Computed values

When a (100)-oriented AlGaZn2Ca surface [Imm2] (8.1 Å thin film) is calculated with r²SCAN, the surface energy is 1.1 J/m².
We ran r2SCAN+SOC on the (101) surface of Pt4Sn [I4/m] (10.2 Å film) and found that its work function is 5.0 eV.
When Al3B3P4As2 [Cm] is calculated with HISS, the calculated widest gap near the Fermi level is 1.541 eV and the calculated gap between filled and empty levels is 1.541 eV.
We ran HSE on a (101) film of HgTi (slab thickness of about 14 Å) and found that its calculated band gap is 0.0 eV.
When Mo4S7Te [Cm] is calculated with HSE06+D3(BJ), the calculated widest gap near the Fermi level is 1.018 eV and the calculated gap between filled and empty levels is 1.018 eV.
When Ba2Zn2PAsO [Cm] is calculated with r²SCAN, the volume is 22 Å³ per atom.
When the N_O defect (next to 1 Zr) in ZrLa2SrO6 [R3] (with 16.7% nitrogen) is calculated with r²SCAN, the net spin moment of the cell is 1 μB and the largest spin moment on one atom is 0.728 μB.
We ran rVV10 on Ti4HfS4Se6 [P3m1] and found that its elastic constant C33 is 40.91 GPa, its elastic constant C44 is 12.27 GPa and its Poisson's ratio (Hill average) is 0.245.